1. LiYbCu<sub>2</sub>P<sub>2</sub> (P-3m1, #164): DFT (PBEsol) single-crystal elastic constant C44 52.02 GPa, ν (Hill average) 0.245, polycrystalline P-wave velocity 4.981 km/s, aggregate shear-wave velocity V<sub>S</sub> 2.893 km/s, Debye temperature (elastic) 394.2 K
2. KNa<sub>2</sub>Bi (Pmmn, #59): HSE06 hybrid DFT (remark: doubtful: it includes the strain energy of another functional's geometry) formation energy per atom -0.44 eV per atom
3. WPdNi<sub>2</sub>Ge<sub>2</sub> (P4mm, #99), strained +2.25% in shear between [110] and [001]: r2SCAN meta-GGA mean NN distance 2.417 angstrom, shortest Ni nearest-neighbour distance 2.365 angstrom, maximum first-shell bond length around nickel 2.882 angstrom
4. Se (C222<sub>1</sub>, #20), -2% strain applied along the [010] axis: r2SCAN+D3(BJ) (remark: doubtful: it relaxed to a cell whose proportions differ from the given one's by over 8%) effective mass of electrons 0.60 m_0
5. CSe<sub>2</sub> (Cmce, #64): HSE06 hybrid DFT (remark: doubtful: it includes the strain energy of another functional's geometry) total-energy difference E − E_Pbcn -3.61 meV/atom
6. SiS2 (C2221): r2SCAN meta-GGA (remark: doubtful) harmonic mean of the directional hole effective masses 1.997 m_0
7. Ba<sub>4</sub>Zr<sub>3</sub>S<sub>10</sub> (I4/mmm, #139), +1.5% strain applied along the [110] axis: r2SCAN meta-GGA cell volume per atom 26.7 Å^3/atom
8. Ni3Sn-type Ti<sub>3</sub>In, -0.5% (0001) biaxial strain: r2SCAN meta-GGA electronic DOS in a window of about ±0.2 eV centered on the Fermi energy 0.867 states/eV per atom, strain energy 0.941 meV/atom, ⟨σ<sub>∥</sub>⟩ (tension positive) -1.216 GPa
9. Sr<sub>2</sub>TiPtO<sub>6</sub> (I4/m, #87): DFT (PBEsol) calculated E<sub>gap</sub> 1.01 eV
10. In<sub>5</sub>GaP<sub>3</sub>As<sub>3</sub> (Cm, #8): MACE-MPA-0 (machine-learned potential) formation energy per atom -0.26 eV per atom
11. TiSn3S4Te4 (C2), -1.5% biaxial strain in the (100) plane: OFR2 calculated E<sub>gap</sub> 0.00 eV
12. Zr<sub>3</sub>NbMg<sub>2</sub>C<sub>2</sub> (P3m1, #156): HSE06 hybrid DFT cell volume per atom 18.1 Å^3/atom
13. Cd<sub>5</sub>BeS<sub>3</sub>Te<sub>3</sub> (Cm, #8): LAK harmonic mean of the directional hole effective masses 0.376 m_0
14. CrPd<sub>5</sub>P (P4/mmm, #123): DFT (PBEsol) formation energy per atom -0.33 eV per atom
15. HfZrTiSe6 (Cm), on the lattice of HfZrTiS6: mBEEF electronic DOS in a window of about ±0.2 eV centered on the Fermi energy 0.114 states/eV per atom
16. Na<sub>2</sub>CdSnSSe<sub>3</sub> (Cm, #8): HSE06 hybrid DFT cell volume per atom 29.7 Å^3/atom